{"formula": "Mo at the Ir(111)/3C-SiC(111) coincidence interface with Si-terminated SiC", "case": "most stable site, one solute atom per 0.77 nm², matched at 4:3 surface cells, rotated by 30°, SiC strained by 1.9% and 1.9%", "xc": "DFT-r2SCAN", "remark": "an idealized interface, with no sites tried inside the SiC", "closest Mo-Ir separation at the solute atom [angstrom]": 2.64, "net atomic charge of the Mo solute (Bader) [e]": 1.24, "Hirshfeld spin moment of the Mo solute [μB]": 0.00, "Voronoi volume V_V of solute Mo [Å³]": 14.0}